{"formula": "CsCeTa₂O₇", "sg": "P4/mmm", "xc": "r2SCAN+U", "cell volume per atom [Å^3/atom]": 15.7}
{"formula": "Cr₅Rh₆Ga", "sg": "Immm", "xc": "r²SCAN", "computed energy gap [eV]": 0.00}
{"formula": "Y2Al2Ge", "sg": "Cmcm", "xc": "r²SCAN", "volume-specific absorption cross-section σ_abs/V of a small sphere in H₂O (400–700 nm) [μm²/μm³]": 13, "volume-specific absorption cross-section σ_abs/V of a small sphere in H₂O (700–1350 nm) [μm²/μm³]": 6.9}
{"formula": "BaRh₄Bi₁₂", "sg": "Im-3", "xc": "r2SCAN+rVV10", "Drude plasma energy ħΩ_p [eV]": 2.17, "root-mean-square Fermi velocity [×10⁵ m/s]": 2.92, "product of resistivity and mean free path [×10⁻¹⁶ Ω m²]": 34.3}
{"formula": "TiSb2", "sg": "C2/m", "xc": "r²SCAN", "electric field gradient V_zz at Ti [×10²¹ V/m²]": -2.12, "titanium electric field gradient (EFG) asymmetry parameter": 0.15, "magnitude of e²qQ/h at the Ti site [MHz]": 12.7, "highest nuclear quadrupole resonance frequency of titanium [MHz]": 2.71}
{"formula": "FrAgF₅", "sg": "Immm", "xc": "r2SCAN shifted to the HSE06 gap", "E_onset (direct absorption, α = 10/μm) [eV]": 1.43, "maximum theoretical PV efficiency for a 0.5-micrometer-thick absorber (direct absorption only) [%]": 31.0}
{"formula": "Ni₈RhSe₈", "sg": "Fm-3m", "xc": "r²SCAN", "shortest Ni–Se bond length [angstrom]": 2.29, "shortest Rh–Se bond length [angstrom]": 2.53}
{"formula": "LaYAgGa", "sg": "F-43m", "xc": "r²SCAN", "volume-specific absorption cross-section σ_abs/V of a small sphere in H₂O (400–700 nm) [μm²/μm³]": 17, "volume-specific absorption cross-section σ_abs/V of a small sphere in H₂O (700–1350 nm) [μm²/μm³]": 5.6}
{"formula": "RbGaMo₂O₈", "sg": "P-3m1", "xc": "r²SCAN", "number of 4p electrons per rubidium atom in filled states": 6.0, "Rb 4p-band center vs. VBM (occupied states) [eV]": -7.93, "number of 4s electrons per gallium atom in filled states": 0.4, "Ga 4s-band center vs. VBM (occupied states) [eV]": -6.26, "number of 4p electrons per gallium atom in filled states": 0.7, "Ga 4p-band center vs. VBM (occupied states) [eV]": -4.25}
{"formula": "RbLiBeF₄", "sg": "P6₃", "xc": "r2SCAN with spin–orbit coupling", "spin splitting of the valence band [meV]": 21, "conduction-band spin splitting Δ_c [meV]": 0.00}
{"formula": "Pd9Cu2Zn", "sg": "P4/mmm", "xc": "r²SCAN", "formation energy [eV atom⁻¹]": -0.15}
{"formula": "Ti₅FeZn₄", "sg": "P4/mmm", "xc": "r²SCAN", "shear modulus μ [GPa]": 53.6, "E [GPa]": 140, "Poisson ratio (ν)": 0.31, "D_calc [g/cc]": 6.15, "bulk modulus under hydrostatic loading [GPa]": 120, "universal anisotropy index A^U": 3.9}
{"formula": "Tl2MoBr6", "sg": "I4/m", "xc": "r2SCAN+U+rVV10", "CBM effective mass [m₀]": 0.99}
{"formula": "germanium oxide (GeO₂)", "sg": "C2/c", "xc": "HSE", "computed E_g (direct) [eV]": 5.34, "computed band gap in the presence of spin-orbit coupling [eV]": 5.19, "experimental value": "GeO2 (rutile, P42/mnm): band gap 4.68 eV, optical gap 5.35 eV (direct-allowed transition)"}
{"formula": "RbAlSiO₄", "sg": "P6₃", "xc": "r²SCAN", "CBM effective mass [m₀]": 0.48}
{"formula": "C₄H₈CdO₆", "sg": "P2₁/c", "xc": "r2SCAN+rVV10", "formation energy [eV atom⁻¹]": -0.88}
{"formula": "CeBr3Cl", "sg": "C2/m", "xc": "HSE", "computed E_g (direct) [eV]": 1.92, "computed band gap in the presence of spin-orbit coupling [eV]": 1.77, "computed minimum vertical band gap in the presence of SOC [eV]": 1.80}
{"formula": "Ba₂SrB₆O₁₂", "sg": "R-3c", "xc": "r²SCAN", "stiffness coefficient c11 [GPa]": 140, "stiffness coefficient c12 [GPa]": 56.3, "stiffness coefficient c13 [GPa]": 25.3, "stiffness coefficient c33 [GPa]": 45.6, "stiffness coefficient c44 [GPa]": 6.6, "stiffness coefficient c14 [GPa]": 4.8}
{"formula": "La4PtPTe2", "sg": "P2/m", "xc": "r2SCAN+rVV10", "resistivity–mean free path product along the worst axis [×10⁻¹⁶ Ω m²]": 45.0}
{"formula": "La₂Pt₄Zn₃Al", "sg": "P-4m2", "xc": "r²SCAN", "number of 3d electrons per zinc atom in filled states": 9.9, "occupied Zn 3d band center relative to the Fermi level [eV]": -7.42, "number of 3p electrons per aluminum atom in filled states": 2.3, "occupied Al 3p band center relative to the Fermi level [eV]": -3.46}
{"formula": "KSrFeCmO₆", "sg": "F-43m", "xc": "r2SCAN+U", "cell volume per atom [Å^3/atom]": 13.2}
{"formula": "Cs₃Pb₄F₁₂", "sg": "Im-3m", "xc": "r²SCAN", "cell volume per atom [Å^3/atom]": 22.5}
{"formula": "NaClO₄·H₂O", "sg": "C2/c", "xc": "r²SCAN", "electron density-of-states effective mass [m₀]": 0.59, "effective conduction band density of states (300 K) [cm^-3]": 1.1e+19, "energy separation to the next conduction band [eV]": 1.02, "m_h [m₀]": 8.2, "density of states effective mass of holes [m₀]": 12, "VB effective density of states at 300 K [cm^-3]": 1e+21}
{"formula": "NiCo2Mn3(PO4)6", "sg": "P1", "xc": "r2SCAN+U", "effective hole mass 7° away from the [11−1] direction [m₀]": 14, "effective hole mass 20° away from the [1−10] direction [m₀]": 22, "hole band mass in a direction inclined at 19° to [001] [m₀]": 33}
{"formula": "C22H28N4O6", "sg": "P-1", "xc": "r2SCAN+rVV10", "computed E_g (direct) [eV]": 3.39}
{"formula": "potassium bromate (KBrO₃)", "sg": "R3m", "xc": "r²SCAN", "electron density-of-states effective mass [m₀]": 1.3, "effective conduction band density of states (300 K) [cm^-3]": 3.9e+19, "energy separation to the next conduction band [eV]": 0.00, "m_h [m₀]": 1.7, "density of states effective mass of holes [m₀]": 1.7, "VB effective density of states at 300 K [cm^-3]": 5.5e+19}
{"formula": "Na₂GaBS₄", "sg": "I-4", "xc": "r²SCAN", "shortest B–S bond length [angstrom]": 1.94, "shortest Ga–S bond length [angstrom]": 2.28, "shortest Na–S bond length [angstrom]": 2.69}
{"formula": "Cs₂K₂HgAs₂", "sg": "R-3m", "xc": "r2SCAN+rVV10", "magnitude of e²qQ/h at the K site [MHz]": 4.17, "highest nuclear quadrupole resonance frequency of potassium [MHz]": 2.08, "electric field gradient V_zz at As [×10²¹ V/m²]": 14.0, "arsenic electric field gradient (EFG) asymmetry parameter": 0.00, "magnitude of e²qQ/h at the As site [MHz]": 105, "highest nuclear quadrupole resonance frequency of arsenic [MHz]": 52.7}
{"formula": "LiSr₂(CN₂)I₃", "sg": "Fd-3m", "xc": "r²SCAN", "carbon electric field gradient (EFG) asymmetry parameter": 0.00, "electric field gradient V_zz at N [×10²¹ V/m²]": 1.50, "nitrogen electric field gradient (EFG) asymmetry parameter": 0.00, "magnitude of e²qQ/h at the N site [MHz]": 0.741, "highest nuclear quadrupole resonance frequency of nitrogen [MHz]": 0.556, "electric field gradient V_zz at I [×10²¹ V/m²]": 3.55}
{"formula": "Pd₂GeO₆", "sg": "C2/m", "xc": "r2SCAN+rVV10", "effective hole mass 23° away from the [101] direction [m₀]": 1.5, "effective hole mass 19° away from the [10−1] direction [m₀]": 5.4, "b-axis hole effective mass [m₀]": 6.5}
{"formula": "Au₂BiSb₃", "sg": "R-3", "xc": "r2SCAN+rVV10", "electric field gradient V_zz at Bi [×10²¹ V/m²]": -11.8, "bismuth electric field gradient (EFG) asymmetry parameter": 0.00, "magnitude of e²qQ/h at the Bi site [MHz]": 120, "highest nuclear quadrupole resonance frequency of bismuth [MHz]": 20.0, "electric field gradient V_zz at Sb [×10²¹ V/m²]": -2.11, "antimony electric field gradient (EFG) asymmetry parameter": 0.77}
{"formula": "C₁₀H₂₂O₂Sn", "sg": "P-1", "xc": "r2SCAN+rVV10", "pressure derivative of the band gap [meV/GPa]": 144, "computed hydrostatic deformation potential of the gap (dE_g/dlnV) [eV]": -1.30, "computed hydrostatic deformation potential of the lowest direct gap (dE/d ln V) [eV]": -1.23, "bulk modulus under hydrostatic loading [GPa]": 9.1}